DFT results

* cubic C1 N7 Ta8 [Fm-3m]: DFT-r2SCAN bulk modulus 343 GPa
* orthorhombic Ir1 Rh1 Sb2 Ta1 Y1 [I2_12_12_1], (102) surface: DFT-r2SCAN surface energy 1.62 J/m²
* trigonal Ge5 Nb19 [P-3]: DFT-r2SCAN bulk modulus 182 GPa
* rock salt PbTe [Fm-3m]: AMSET without the carriers' screening of phonons (r2SCAN's bands fitted to HSE06's, with spin-orbit coupling) mobility of electrons at 600 K by AMSET 414 cm²/(V s), Seebeck coefficient with 10¹⁹ electrons per cm³ at 600 K by AMSET -165 μV/K, mobility of electrons at 600 K by AMSET along the second-best axis 414 cm²/(V s), rate at which polar phonons scatter electrons in the pure crystal at 600 K 60.3 per ps, share of polar phonons in the pure crystal's scattering of electrons at 600 K 94 %, conductivity with 10¹⁹ electrons per cm³ at 600 K by AMSET 550 S/cm
* triclinic La2 N4 Nb1 O2 Ta1 [P1]: DFT-r2SCAN formation energy -2.18 eV per atom
* PtGeTe [Pca21]: DFT-PBEsol bulk modulus 125 GPa
* Ca2Th4P5 [P-3m1]: DFT-PBEsol shear modulus 28 GPa, Young's modulus 73 GPa
* Zr6RuOs2 [I4/mmm]: DFT-r2SCAN net magnetic moment 0.00 μB per atom